At the PBEsol level, the (110) Heusler ZrNi$_{2}$Ga surface [No. 225] (10.7 Å film) shows a work function Φ of 3.94 eV.